Relaxed structures from a DFT study of these cases:
- a 2-atom Pd cluster on bare TaC(100)
- a single Pd adatom on bare TaC(100)
- a 3-atom Pd cluster on bare TaC(100)
- a 4-atom Pd cluster on bare TaC(100)
- a 5-atom Pd cluster on bare TaC(100)
- a 6-atom Pd cluster on bare TaC(100)

They can include metastable forms and reference structures, such as a clean host or a free molecule. Learned potentials proposed many of the starting structures, and made any amorphous part.

A slab (C52Pd3Ta52), relaxed in r2SCAN+rVV10 with the first 52 atoms held:
107
Lattice="11.3545 0 0 0 11.3545 0 0 0 25.2" pbc="T T F"
C 0 0 2
Ta 2.184 0.437 2
C 4.367 0.873 2
Ta 6.551 1.31 2
C 8.734 1.747 2
Ta 10.918 2.184 2
C 1.747 2.62 2
Ta 3.93 3.057 2
C 6.114 3.494 2
Ta 8.298 3.93 2
C 10.481 4.367 2
Ta 1.31 4.804 2
C 3.494 5.24 2
Ta 5.677 5.677 2
C 7.861 6.114 2
Ta 10.044 6.551 2
C 0.873 6.987 2
Ta 3.057 7.424 2
C 5.24 7.861 2
Ta 7.424 8.298 2
C 9.608 8.734 2
Ta 0.437 9.171 2
C 2.62 9.608 2
Ta 4.804 10.044 2
C 6.987 10.481 2
Ta 9.171 10.918 2
Ta 0 0 4.227
C 2.184 0.437 4.227
Ta 4.367 0.873 4.227
C 6.551 1.31 4.227
Ta 8.734 1.747 4.227
C 10.918 2.184 4.227
Ta 1.747 2.62 4.227
C 3.93 3.057 4.227
Ta 6.114 3.494 4.227
C 8.298 3.93 4.227
Ta 10.481 4.367 4.227
C 1.31 4.804 4.227
Ta 3.494 5.24 4.227
C 5.677 5.677 4.227
Ta 7.861 6.114 4.227
C 10.044 6.551 4.227
Ta 0.873 6.987 4.227
C 3.057 7.424 4.227
Ta 5.24 7.861 4.227
C 7.424 8.298 4.227
Ta 9.608 8.734 4.227
C 0.437 9.171 4.227
Ta 2.62 9.608 4.227
C 4.804 10.044 4.227
Ta 6.987 10.481 4.227
C 9.171 10.918 4.227
Ta 6.55 1.314 6.392
Ta 10.928 2.168 6.427
Ta 3.93 3.051 6.392
Ta 8.299 3.935 6.403
Ta 1.305 4.795 6.398
Ta 5.681 5.677 6.394
Ta 10.045 6.551 6.401
Ta 3.052 7.434 6.397
Ta 7.424 8.29 6.396
Ta 0.442 9.19 6.428
Ta 4.796 10.046 6.391
Ta 9.187 10.921 6.396
Ta 2.163 0.433 6.453
C 4.364 0.872 6.48
C 8.733 1.749 6.482
C 1.753 2.624 6.506
C 6.115 3.496 6.471
C 10.48 4.364 6.481
C 3.494 5.242 6.474
C 7.861 6.112 6.472
C 0.872 6.989 6.48
C 5.24 7.86 6.473
C 9.607 8.733 6.478
C 2.626 9.606 6.507
C 6.989 10.48 6.472
C 11.345 11.353 6.522
Ta 6.105 3.502 8.542
Ta 3.502 5.259 8.542
Ta 7.854 6.105 8.547
Ta 5.257 7.853 8.543
Ta 6.985 10.478 8.535
C 2.227 0.441 8.601
Ta 4.406 0.878 8.562
Ta 8.682 1.758 8.562
C 10.886 2.204 8.61
Ta 1.807 2.687 8.613
Ta 10.462 4.389 8.563
Ta 0.867 6.958 8.558
Ta 9.567 8.703 8.557
C 0.409 9.141 8.611
Ta 2.696 9.57 8.616
C 6.554 1.31 8.746
C 3.938 3.062 8.724
C 8.294 3.938 8.723
C 1.312 4.806 8.74
C 5.677 5.676 8.724
C 10.035 6.553 8.735
C 3.059 7.415 8.728
C 7.412 8.299 8.732
C 4.809 10.038 8.723
C 9.161 10.918 8.715
Ta 11.281 11.343 8.682
Pd 2.004 0.416 10.576
Pd 11.155 1.996 10.58
Pd 0.613 9.445 10.581

A slab (C52Pd3Ta52), relaxed in RPBE with the first 52 atoms held:
107
Lattice="11.3545 0 0 0 11.3545 0 0 0 25.2" pbc="T T F"
C 0 0 2
Ta 2.184 0.437 2
C 4.367 0.873 2
Ta 6.551 1.31 2
C 8.734 1.747 2
Ta 10.918 2.184 2
C 1.747 2.62 2
Ta 3.93 3.057 2
C 6.114 3.494 2
Ta 8.298 3.93 2
C 10.481 4.367 2
Ta 1.31 4.804 2
C 3.494 5.24 2
Ta 5.677 5.677 2
C 7.861 6.114 2
Ta 10.044 6.551 2
C 0.873 6.987 2
Ta 3.057 7.424 2
C 5.24 7.861 2
Ta 7.424 8.298 2
C 9.608 8.734 2
Ta 0.437 9.171 2
C 2.62 9.608 2
Ta 4.804 10.044 2
C 6.987 10.481 2
Ta 9.171 10.918 2
Ta 0 0 4.227
C 2.184 0.437 4.227
Ta 4.367 0.873 4.227
C 6.551 1.31 4.227
Ta 8.734 1.747 4.227
C 10.918 2.184 4.227
Ta 1.747 2.62 4.227
C 3.93 3.057 4.227
Ta 6.114 3.494 4.227
C 8.298 3.93 4.227
Ta 10.481 4.367 4.227
C 1.31 4.804 4.227
Ta 3.494 5.24 4.227
C 5.677 5.677 4.227
Ta 7.861 6.114 4.227
C 10.044 6.551 4.227
Ta 0.873 6.987 4.227
C 3.057 7.424 4.227
Ta 5.24 7.861 4.227
C 7.424 8.298 4.227
Ta 9.608 8.734 4.227
C 0.437 9.171 4.227
Ta 2.62 9.608 4.227
C 4.804 10.044 4.227
Ta 6.987 10.481 4.227
C 9.171 10.918 4.227
Ta 6.551 1.313 6.426
Ta 3.93 3.052 6.431
Ta 8.3 3.931 6.439
Ta 1.306 4.796 6.434
Ta 5.68 5.678 6.43
Ta 10.045 6.554 6.438
Ta 3.053 7.431 6.433
Ta 7.424 8.293 6.429
Ta 4.796 10.045 6.431
Ta 9.184 10.921 6.435
Ta 2.168 0.434 6.475
C 4.364 0.872 6.507
C 8.734 1.748 6.51
Ta 10.925 2.171 6.454
C 1.75 2.623 6.53
C 6.114 3.496 6.498
C 10.48 4.364 6.508
C 3.494 5.241 6.5
C 7.861 6.113 6.499
C 0.872 6.99 6.507
C 5.24 7.86 6.499
C 9.607 8.733 6.508
Ta 0.44 9.186 6.452
C 2.623 9.607 6.532
C 6.989 10.481 6.497
C 11.348 -0.001 6.552
Ta 4.403 0.878 8.619
Ta 8.689 1.754 8.622
Ta 6.108 3.501 8.598
Ta 10.466 4.39 8.62
Ta 3.502 5.252 8.599
Ta 7.855 6.108 8.603
Ta 0.87 6.959 8.615
Ta 5.253 7.854 8.599
Ta 9.568 8.712 8.618
Ta 6.983 10.479 8.591
C 2.215 0.44 8.676
C 10.898 2.203 8.684
Ta 1.794 2.676 8.662
C 0.421 9.147 8.684
Ta 2.683 9.573 8.667
Ta 11.3 11.345 8.743
C 6.555 1.31 8.815
C 3.94 3.061 8.797
C 8.294 3.938 8.793
C 1.312 4.807 8.81
C 5.677 5.675 8.795
C 10.036 6.553 8.804
C 3.059 7.413 8.799
C 7.414 8.3 8.803
C 4.809 10.039 8.796
C 9.16 10.917 8.78
Pd 2.022 0.411 10.697
Pd 11.08 2.005 10.702
Pd 0.537 9.4 10.702

A slab (C52Pd3Ta52), relaxed in PBEsol with the first 52 atoms held:
107
Lattice="11.3545 0 0 0 11.3545 0 0 0 25.2" pbc="T T F"
C 0 0 2
Ta 2.184 0.437 2
C 4.367 0.873 2
Ta 6.551 1.31 2
C 8.734 1.747 2
Ta 10.918 2.184 2
C 1.747 2.62 2
Ta 3.93 3.057 2
C 6.114 3.494 2
Ta 8.298 3.93 2
C 10.481 4.367 2
Ta 1.31 4.804 2
C 3.494 5.24 2
Ta 5.677 5.677 2
C 7.861 6.114 2
Ta 10.044 6.551 2
C 0.873 6.987 2
Ta 3.057 7.424 2
C 5.24 7.861 2
Ta 7.424 8.298 2
C 9.608 8.734 2
Ta 0.437 9.171 2
C 2.62 9.608 2
Ta 4.804 10.044 2
C 6.987 10.481 2
Ta 9.171 10.918 2
Ta 0 0 4.227
C 2.184 0.437 4.227
Ta 4.367 0.873 4.227
C 6.551 1.31 4.227
Ta 8.734 1.747 4.227
C 10.918 2.184 4.227
Ta 1.747 2.62 4.227
C 3.93 3.057 4.227
Ta 6.114 3.494 4.227
C 8.298 3.93 4.227
Ta 10.481 4.367 4.227
C 1.31 4.804 4.227
Ta 3.494 5.24 4.227
C 5.677 5.677 4.227
Ta 7.861 6.114 4.227
C 10.044 6.551 4.227
Ta 0.873 6.987 4.227
C 3.057 7.424 4.227
Ta 5.24 7.861 4.227
C 7.424 8.298 4.227
Ta 9.608 8.734 4.227
C 0.437 9.171 4.227
Ta 2.62 9.608 4.227
C 4.804 10.044 4.227
Ta 6.987 10.481 4.227
C 9.171 10.918 4.227
Ta 2.166 0.433 6.437
Ta 6.55 1.313 6.384
Ta 10.927 2.17 6.417
Ta 3.931 3.051 6.386
Ta 8.301 3.934 6.395
Ta 1.306 4.796 6.391
Ta 5.681 5.677 6.386
Ta 10.045 6.552 6.393
Ta 3.052 7.432 6.389
Ta 7.424 8.291 6.387
Ta 0.44 9.188 6.416
Ta 4.796 10.046 6.386
Ta 9.185 10.922 6.39
C 11.345 -0.001 6.499
C 4.365 0.872 6.464
C 8.733 1.75 6.466
C 1.754 2.624 6.485
C 6.115 3.496 6.456
C 10.48 4.365 6.465
C 3.495 5.241 6.457
C 7.861 6.113 6.457
C 0.872 6.99 6.464
C 5.24 7.86 6.456
C 9.606 8.734 6.463
C 2.626 9.605 6.487
C 6.989 10.48 6.455
Ta 4.406 0.879 8.542
Ta 8.683 1.756 8.541
Ta 6.107 3.502 8.52
Ta 10.463 4.392 8.542
Ta 3.503 5.255 8.52
Ta 7.855 6.105 8.525
Ta 0.869 6.957 8.538
Ta 5.256 7.853 8.521
Ta 9.565 8.707 8.538
Ta 6.984 10.479 8.513
C 2.226 0.441 8.58
C 10.887 2.207 8.589
Ta 1.805 2.685 8.585
C 0.41 9.14 8.589
Ta 2.696 9.57 8.588
Ta 11.279 11.341 8.646
C 6.554 1.311 8.721
C 3.941 3.062 8.701
C 8.295 3.938 8.699
C 1.313 4.807 8.715
C 5.678 5.676 8.7
C 10.035 6.554 8.711
C 3.06 7.413 8.704
C 7.412 8.299 8.708
C 4.809 10.038 8.7
C 9.158 10.918 8.693
Pd 1.981 0.407 10.53
Pd 11.158 1.999 10.532
Pd 0.608 9.439 10.53

A slab (C52Pd4Ta52), relaxed in r2SCAN+rVV10 with the first 52 atoms held:
108
Lattice="11.3545 0 0 0 11.3545 0 0 0 25.2" pbc="T T F"
C 0 0 2
Ta 2.184 0.437 2
C 4.367 0.873 2
Ta 6.551 1.31 2
C 8.734 1.747 2
Ta 10.918 2.184 2
C 1.747 2.62 2
Ta 3.93 3.057 2
C 6.114 3.494 2
Ta 8.298 3.93 2
C 10.481 4.367 2
Ta 1.31 4.804 2
C 3.494 5.24 2
Ta 5.677 5.677 2
C 7.861 6.114 2
Ta 10.044 6.551 2
C 0.873 6.987 2
Ta 3.057 7.424 2
C 5.24 7.861 2
Ta 7.424 8.298 2
C 9.608 8.734 2
Ta 0.437 9.171 2
C 2.62 9.608 2
Ta 4.804 10.044 2
C 6.987 10.481 2
Ta 9.171 10.918 2
Ta 0 0 4.227
C 2.184 0.437 4.227
Ta 4.367 0.873 4.227
C 6.551 1.31 4.227
Ta 8.734 1.747 4.227
C 10.918 2.184 4.227
Ta 1.747 2.62 4.227
C 3.93 3.057 4.227
Ta 6.114 3.494 4.227
C 8.298 3.93 4.227
Ta 10.481 4.367 4.227
C 1.31 4.804 4.227
Ta 3.494 5.24 4.227
C 5.677 5.677 4.227
Ta 7.861 6.114 4.227
C 10.044 6.551 4.227
Ta 0.873 6.987 4.227
C 3.057 7.424 4.227
Ta 5.24 7.861 4.227
C 7.424 8.298 4.227
Ta 9.608 8.734 4.227
C 0.437 9.171 4.227
Ta 2.62 9.608 4.227
C 4.804 10.044 4.227
Ta 6.987 10.481 4.227
C 9.171 10.918 4.227
Ta 2.19 0.434 6.395
Ta 6.554 1.29 6.428
Ta 10.917 2.18 6.396
Ta 3.933 3.056 6.396
Ta 8.295 3.924 6.395
Ta 1.31 4.804 6.391
Ta 5.68 5.684 6.395
Ta 10.041 6.552 6.396
Ta 3.058 7.427 6.396
Ta 7.42 8.317 6.428
Ta 0.43 9.173 6.395
Ta 4.824 10.048 6.428
Ta 9.151 10.914 6.428
C 11.351 -0.001 6.481
C 4.364 0.877 6.497
C 8.738 1.75 6.497
C 1.747 2.621 6.473
C 6.115 3.491 6.481
C 10.481 4.367 6.473
C 3.493 5.241 6.473
C 7.86 6.117 6.481
C 0.873 6.987 6.473
C 5.237 7.858 6.497
C 9.611 8.73 6.497
C 2.623 9.608 6.481
C 6.987 10.481 6.507
Ta 1.731 2.628 8.544
Ta 10.489 4.383 8.544
Ta 3.486 5.224 8.544
Ta 0.889 6.979 8.544
Ta 0.025 0.004 8.561
Ta 4.3 0.92 8.593
C 6.547 1.342 8.614
Ta 8.78 1.814 8.593
Ta 6.11 3.519 8.561
Ta 7.865 6.088 8.561
Ta 5.194 7.794 8.593
C 7.427 8.266 8.614
Ta 9.674 8.688 8.593
Ta 2.595 9.604 8.561
C 4.772 10.041 8.614
C 9.203 10.921 8.614
C 2.182 0.442 8.74
C 10.929 2.186 8.729
C 3.927 3.068 8.729
C 8.303 3.932 8.74
C 1.31 4.804 8.722
C 5.672 5.675 8.74
C 10.047 6.539 8.729
C 3.045 7.421 8.729
C 0.438 9.166 8.74
Ta 6.987 10.481 8.682
Pd 6.596 1.05 10.597
Pd 7.379 8.558 10.598
Pd 5.066 10.09 10.597
Pd 8.909 10.873 10.597

A slab (C52Pd4Ta52), relaxed in r2SCAN+rVV10 with the first 52 atoms held:
108
Lattice="11.3545 0 0 0 11.3545 0 0 0 25.2" pbc="T T F"
C 0 0 2
Ta 2.184 0.437 2
C 4.367 0.873 2
Ta 6.551 1.31 2
C 8.734 1.747 2
Ta 10.918 2.184 2
C 1.747 2.62 2
Ta 3.93 3.057 2
C 6.114 3.494 2
Ta 8.298 3.93 2
C 10.481 4.367 2
Ta 1.31 4.804 2
C 3.494 5.24 2
Ta 5.677 5.677 2
C 7.861 6.114 2
Ta 10.044 6.551 2
C 0.873 6.987 2
Ta 3.057 7.424 2
C 5.24 7.861 2
Ta 7.424 8.298 2
C 9.608 8.734 2
Ta 0.437 9.171 2
C 2.62 9.608 2
Ta 4.804 10.044 2
C 6.987 10.481 2
Ta 9.171 10.918 2
Ta 0 0 4.227
C 2.184 0.437 4.227
Ta 4.367 0.873 4.227
C 6.551 1.31 4.227
Ta 8.734 1.747 4.227
C 10.918 2.184 4.227
Ta 1.747 2.62 4.227
C 3.93 3.057 4.227
Ta 6.114 3.494 4.227
C 8.298 3.93 4.227
Ta 10.481 4.367 4.227
C 1.31 4.804 4.227
Ta 3.494 5.24 4.227
C 5.677 5.677 4.227
Ta 7.861 6.114 4.227
C 10.044 6.551 4.227
Ta 0.873 6.987 4.227
C 3.057 7.424 4.227
Ta 5.24 7.861 4.227
C 7.424 8.298 4.227
Ta 9.608 8.734 4.227
C 0.437 9.171 4.227
Ta 2.62 9.608 4.227
C 4.804 10.044 4.227
Ta 6.987 10.481 4.227
C 9.171 10.918 4.227
Ta 2.182 0.437 6.409
Ta 6.548 1.323 6.403
Ta 10.912 2.185 6.401
Ta 3.943 3.065 6.43
Ta 8.281 3.937 6.428
Ta 1.315 4.798 6.394
Ta 10.043 6.548 6.402
Ta 3.061 7.428 6.404
Ta 7.421 8.293 6.4
Ta 0.435 9.176 6.398
Ta 4.8 10.045 6.383
Ta 9.179 10.914 6.394
C 0.001 0.002 6.474
C 4.365 0.872 6.487
C 8.735 1.745 6.484
C 1.747 2.62 6.487
C 6.115 3.483 6.502
C 10.478 4.366 6.485
C 3.489 5.245 6.496
Ta 5.681 5.652 6.452
C 7.863 6.12 6.498
C 0.874 6.989 6.474
C 5.242 7.859 6.486
C 9.609 8.734 6.472
C 2.618 9.609 6.473
C 6.987 10.483 6.473
Ta 0.857 6.998 8.544
Ta 9.616 8.751 8.543
Ta 2.61 9.599 8.545
Ta 6.991 10.478 8.539
Ta 0.009 11.351 8.549
Ta 4.357 0.823 8.575
Ta 8.76 1.703 8.57
Ta 1.726 2.61 8.571
C 3.897 3.045 8.595
C 8.332 3.924 8.595
Ta 10.505 4.366 8.567
Ta 3.429 5.29 8.595
C 5.672 5.721 8.579
Ta 7.903 6.182 8.6
Ta 5.236 7.895 8.573
C 2.176 0.436 8.724
C 6.551 1.298 8.689
C 10.916 2.178 8.729
Ta 6.126 3.424 8.681
C 1.309 4.807 8.741
C 10.051 6.553 8.734
C 3.054 7.433 8.727
C 7.429 8.301 8.724
C 0.439 9.171 8.729
C 4.804 10.05 8.738
C 9.167 10.912 8.733
Pd 4.238 3.129 10.578
Pd 7.979 3.898 10.578
Pd 5.703 5.488 10.556
Pd 6.087 3.614 12.336

A slab (C52Pd4Ta52), relaxed in RPBE with the first 52 atoms held:
108
Lattice="11.3545 0 0 0 11.3545 0 0 0 25.2" pbc="T T F"
C 0 0 2
Ta 2.184 0.437 2
C 4.367 0.873 2
Ta 6.551 1.31 2
C 8.734 1.747 2
Ta 10.918 2.184 2
C 1.747 2.62 2
Ta 3.93 3.057 2
C 6.114 3.494 2
Ta 8.298 3.93 2
C 10.481 4.367 2
Ta 1.31 4.804 2
C 3.494 5.24 2
Ta 5.677 5.677 2
C 7.861 6.114 2
Ta 10.044 6.551 2
C 0.873 6.987 2
Ta 3.057 7.424 2
C 5.24 7.861 2
Ta 7.424 8.298 2
C 9.608 8.734 2
Ta 0.437 9.171 2
C 2.62 9.608 2
Ta 4.804 10.044 2
C 6.987 10.481 2
Ta 9.171 10.918 2
Ta 0 0 4.227
C 2.184 0.437 4.227
Ta 4.367 0.873 4.227
C 6.551 1.31 4.227
Ta 8.734 1.747 4.227
C 10.918 2.184 4.227
Ta 1.747 2.62 4.227
C 3.93 3.057 4.227
Ta 6.114 3.494 4.227
C 8.298 3.93 4.227
Ta 10.481 4.367 4.227
C 1.31 4.804 4.227
Ta 3.494 5.24 4.227
C 5.677 5.677 4.227
Ta 7.861 6.114 4.227
C 10.044 6.551 4.227
Ta 0.873 6.987 4.227
C 3.057 7.424 4.227
Ta 5.24 7.861 4.227
C 7.424 8.298 4.227
Ta 9.608 8.734 4.227
C 0.437 9.171 4.227
Ta 2.62 9.608 4.227
C 4.804 10.044 4.227
Ta 6.987 10.481 4.227
C 9.171 10.918 4.227
Ta 2.19 0.435 6.429
Ta 10.916 2.18 6.43
Ta 3.933 3.056 6.43
Ta 8.296 3.924 6.428
Ta 1.31 4.804 6.424
Ta 5.679 5.683 6.428
Ta 10.041 6.552 6.43
Ta 3.058 7.427 6.43
Ta 0.431 9.173 6.428
C 11.351 -0.001 6.508
C 4.365 0.876 6.524
Ta 6.553 1.293 6.46
C 8.737 1.749 6.524
C 1.747 2.621 6.498
C 6.115 3.491 6.508
C 10.482 4.367 6.498
C 3.493 5.241 6.498
C 7.86 6.117 6.508
C 0.873 6.987 6.498
C 5.238 7.859 6.524
Ta 7.421 8.315 6.46
C 9.61 8.732 6.524
C 2.623 9.608 6.508
Ta 4.821 10.047 6.46
C 6.987 10.481 6.543
Ta 9.154 10.915 6.46
Ta 0.026 0.005 8.617
Ta 4.303 0.918 8.649
Ta 8.778 1.811 8.649
Ta 1.733 2.629 8.597
Ta 6.11 3.519 8.617
Ta 10.49 4.381 8.597
Ta 3.485 5.226 8.597
Ta 7.865 6.088 8.618
Ta 0.887 6.979 8.597
Ta 5.196 7.796 8.649
Ta 9.672 8.69 8.649
Ta 2.594 9.603 8.618
C 6.549 1.337 8.685
C 7.426 8.271 8.684
C 4.777 10.043 8.685
C 9.197 10.919 8.686
C 2.181 0.442 8.809
C 10.93 2.187 8.797
C 3.927 3.07 8.797
C 8.303 3.933 8.808
C 1.31 4.804 8.792
C 5.672 5.675 8.809
C 10.047 6.538 8.798
C 3.044 7.421 8.798
C 0.439 9.166 8.808
Ta 6.988 10.482 8.757
Pd 6.579 1.101 10.71
Pd 7.395 8.51 10.705
Pd 5.015 10.075 10.706
Pd 8.959 10.89 10.711

A slab (C52Pd4Ta52), relaxed in PBEsol with the first 52 atoms held:
108
Lattice="11.3545 0 0 0 11.3545 0 0 0 25.2" pbc="T T F"
C 0 0 2
Ta 2.184 0.437 2
C 4.367 0.873 2
Ta 6.551 1.31 2
C 8.734 1.747 2
Ta 10.918 2.184 2
C 1.747 2.62 2
Ta 3.93 3.057 2
C 6.114 3.494 2
Ta 8.298 3.93 2
C 10.481 4.367 2
Ta 1.31 4.804 2
C 3.494 5.24 2
Ta 5.677 5.677 2
C 7.861 6.114 2
Ta 10.044 6.551 2
C 0.873 6.987 2
Ta 3.057 7.424 2
C 5.24 7.861 2
Ta 7.424 8.298 2
C 9.608 8.734 2
Ta 0.437 9.171 2
C 2.62 9.608 2
Ta 4.804 10.044 2
C 6.987 10.481 2
Ta 9.171 10.918 2
Ta 0 0 4.227
C 2.184 0.437 4.227
Ta 4.367 0.873 4.227
C 6.551 1.31 4.227
Ta 8.734 1.747 4.227
C 10.918 2.184 4.227
Ta 1.747 2.62 4.227
C 3.93 3.057 4.227
Ta 6.114 3.494 4.227
C 8.298 3.93 4.227
Ta 10.481 4.367 4.227
C 1.31 4.804 4.227
Ta 3.494 5.24 4.227
C 5.677 5.677 4.227
Ta 7.861 6.114 4.227
C 10.044 6.551 4.227
Ta 0.873 6.987 4.227
C 3.057 7.424 4.227
Ta 5.24 7.861 4.227
C 7.424 8.298 4.227
Ta 9.608 8.734 4.227
C 0.437 9.171 4.227
Ta 2.62 9.608 4.227
C 4.804 10.044 4.227
Ta 6.987 10.481 4.227
C 9.171 10.918 4.227
Ta 2.189 0.434 6.387
Ta 6.554 1.292 6.417
Ta 10.917 2.181 6.388
Ta 3.933 3.056 6.388
Ta 8.295 3.925 6.387
Ta 1.31 4.804 6.382
Ta 5.68 5.683 6.387
Ta 10.041 6.551 6.388
Ta 3.058 7.427 6.388
Ta 7.42 8.315 6.417
Ta 0.431 9.173 6.387
Ta 4.821 10.048 6.417
Ta 9.153 10.914 6.417
C 11.352 -0.001 6.464
C 4.364 0.878 6.478
C 8.739 1.75 6.478
C 1.747 2.621 6.457
C 6.115 3.491 6.464
C 10.482 4.367 6.457
C 3.493 5.241 6.456
C 7.86 6.117 6.464
C 0.873 6.987 6.456
C 5.236 7.857 6.478
C 9.611 8.73 6.478
C 2.623 9.608 6.464
C 6.987 10.481 6.48
Ta 0.027 0.005 8.539
Ta 1.732 2.629 8.521
Ta 6.109 3.52 8.539
Ta 10.489 4.382 8.521
Ta 3.485 5.226 8.521
Ta 7.865 6.087 8.539
Ta 0.888 6.979 8.521
Ta 2.593 9.603 8.539
Ta 4.301 0.919 8.569
C 6.548 1.344 8.594
Ta 8.78 1.813 8.569
Ta 5.195 7.795 8.569
C 7.427 8.264 8.594
Ta 9.674 8.688 8.569
C 4.77 10.041 8.594
Ta 6.987 10.481 8.64
C 9.205 10.921 8.594
C 2.182 0.443 8.715
C 10.93 2.186 8.705
C 3.928 3.07 8.705
C 8.303 3.932 8.715
C 1.31 4.804 8.697
C 5.671 5.675 8.715
C 10.047 6.538 8.705
C 3.044 7.421 8.705
C 0.438 9.165 8.715
Pd 6.595 1.039 10.551
Pd 7.38 8.568 10.552
Pd 5.077 10.089 10.551
Pd 8.898 10.873 10.551

A slab (C52Pd4Ta52), relaxed in RPBE with the first 52 atoms held:
108
Lattice="11.3545 0 0 0 11.3545 0 0 0 25.2" pbc="T T F"
C 0 0 2
Ta 2.184 0.437 2
C 4.367 0.873 2
Ta 6.551 1.31 2
C 8.734 1.747 2
Ta 10.918 2.184 2
C 1.747 2.62 2
Ta 3.93 3.057 2
C 6.114 3.494 2
Ta 8.298 3.93 2
C 10.481 4.367 2
Ta 1.31 4.804 2
C 3.494 5.24 2
Ta 5.677 5.677 2
C 7.861 6.114 2
Ta 10.044 6.551 2
C 0.873 6.987 2
Ta 3.057 7.424 2
C 5.24 7.861 2
Ta 7.424 8.298 2
C 9.608 8.734 2
Ta 0.437 9.171 2
C 2.62 9.608 2
Ta 4.804 10.044 2
C 6.987 10.481 2
Ta 9.171 10.918 2
Ta 0 0 4.227
C 2.184 0.437 4.227
Ta 4.367 0.873 4.227
C 6.551 1.31 4.227
Ta 8.734 1.747 4.227
C 10.918 2.184 4.227
Ta 1.747 2.62 4.227
C 3.93 3.057 4.227
Ta 6.114 3.494 4.227
C 8.298 3.93 4.227
Ta 10.481 4.367 4.227
C 1.31 4.804 4.227
Ta 3.494 5.24 4.227
C 5.677 5.677 4.227
Ta 7.861 6.114 4.227
C 10.044 6.551 4.227
Ta 0.873 6.987 4.227
C 3.057 7.424 4.227
Ta 5.24 7.861 4.227
C 7.424 8.298 4.227
Ta 9.608 8.734 4.227
C 0.437 9.171 4.227
Ta 2.62 9.608 4.227
C 4.804 10.044 4.227
Ta 6.987 10.481 4.227
C 9.171 10.918 4.227
Ta 2.182 0.438 6.444
Ta 6.549 1.32 6.44
Ta 10.912 2.183 6.437
Ta 1.314 4.799 6.43
Ta 10.044 6.548 6.437
Ta 3.062 7.427 6.44
Ta 7.422 8.292 6.436
Ta 0.436 9.175 6.431
Ta 4.8 10.045 6.416
Ta 9.178 10.914 6.428
C 0.001 0.001 6.5
C 4.365 0.873 6.513
C 8.735 1.745 6.512
C 1.746 2.619 6.514
Ta 3.94 3.063 6.458
C 6.115 3.486 6.533
Ta 8.285 3.935 6.457
C 10.479 4.365 6.512
C 3.49 5.244 6.523
Ta 5.68 5.658 6.477
C 7.863 6.118 6.525
C 0.874 6.989 6.5
C 5.242 7.859 6.514
C 9.609 8.733 6.498
C 2.619 9.609 6.499
C 6.987 10.482 6.498
Ta 4.359 0.828 8.63
Ta 8.755 1.705 8.627
Ta 1.725 2.61 8.626
Ta 10.505 4.366 8.622
C 5.674 5.711 8.646
Ta 0.862 6.998 8.6
Ta 5.236 7.894 8.631
Ta 9.615 8.747 8.599
Ta 2.611 9.601 8.601
Ta 6.991 10.476 8.593
Ta 0.007 11.35 8.605
C 3.902 3.047 8.672
Ta 6.123 3.439 8.739
C 8.326 3.926 8.671
Ta 3.436 5.284 8.652
Ta 7.901 6.173 8.657
C 2.175 0.436 8.795
C 6.551 1.296 8.754
C 10.917 2.177 8.8
C 1.308 4.806 8.81
C 10.053 6.553 8.805
C 3.054 7.434 8.799
C 7.429 8.302 8.795
C 0.439 9.171 8.8
C 4.804 10.049 8.809
C 9.167 10.911 8.805
Pd 4.238 3.111 10.697
Pd 7.989 3.874 10.696
Pd 5.697 5.543 10.663
Pd 6.075 3.682 12.544
